MgMnV2O6 in Cm | r2SCAN+U | n-type DOS effective mass: 8.7 m_0 | effective density of states for electrons at T = 300 K: 6.4e+20 cm^-3 | energy offset of the next same-spin conduction band: 0.07 eV | m_h: 5.5 m_0 | density of states effective mass of holes: 12 m_0 | effective density of states in the valence band at 300 K: 9.8e+20 cm^-3
baylissite (K2Mg(CO3)2·4H2O) | r2SCAN+rVV10 | zz component of the K electric-field-gradient tensor in its principal axis system: 1.57 ×10²¹ V/m² | K quadrupolar asymmetry parameter η_Q: 0.27 | K quadrupolar coupling constant C_Q (absolute value): 2.29 MHz | frequency of the uppermost K NQR line: 1.16 MHz | zz component of the Mg electric-field-gradient tensor in its principal axis system: -0.52 ×10²¹ V/m² | Mg quadrupolar asymmetry parameter η_Q: 0.51
Al2Ag5Sr in #71 | r²SCAN | ε″ (interband, 3 eV): 3.5 | ε″ (interband, 5 eV): 4.8
IrS2H in #11 | r2SCAN+rVV10 | distance to the convex hull: 52 meV atom⁻¹ | cohesive energy E_c: 4.37 eV/atom | density ρ: 6.52 g cm⁻³ | spin-orbit-corrected formation energy per atom: -0.347 eV/atom
VMo2Cr in Fm-3m | r²SCAN | calculated band-gap energy: 0.00 eV
Pd3NiGe2 in #72 | r²SCAN | R at λ = 450 nm: 50 % | R at λ = 550 nm: 52 % | R at λ = 633 nm: 57 % | R at λ = 650 nm: 59 %
VGaO4 in #82 | r²SCAN | mean atomic volume: 19.5 Å³/atom
CeTlK2S4 in #10 | r2SCAN+rVV10 | density of states at the Fermi energy including spin-orbit interaction: 0.75 per eV per atom
MnCO3 in Pnma | r2SCAN+U | mean Bader basin volume V_Bader of Mn: 10.1 Å³ | mean Bader basin volume V_Bader of C: 2.9 Å³ | mean Bader basin volume V_Bader of O: 13.4 Å³
Zn2CuRh in #123 | r²SCAN (remark: metallic, and in good metals electrons carry most of the heat) | Pugh's ratio B/G: 2.34 | longitudinal sound velocity: 5.23 km/s | transverse speed of sound: 2.73 km/s | average sound speed v_avg: 3.06 km/s | Debye temperature: 388 K | minimum phonon thermal conductivity: 1.1 W/m·K
ScAgS2 in #12 | r²SCAN | single-crystal elastic constant C11: 136 GPa | single-crystal elastic constant C12: 54.4 GPa | single-crystal elastic constant C13: 50.9 GPa | single-crystal elastic constant C22: 119 GPa | single-crystal elastic constant C23: 44.5 GPa | single-crystal elastic constant C33: 102 GPa
ZrY5Sb6 in #12 | r2SCAN+rVV10 | single-crystal elastic constant C11: 126 GPa | single-crystal elastic constant C12: 35.6 GPa | single-crystal elastic constant C13: 51.6 GPa | single-crystal elastic constant C22: 127 GPa | single-crystal elastic constant C23: 51.8 GPa | single-crystal elastic constant C33: 111 GPa